Simulation summary

Formula; Symmetry; System; Method; Surface energy [J/m²]
Sc2BiSbO8(100) slab; Cmmm, orthorhombic; film 10.0 angstroms in thickness; PBEsol; 1.57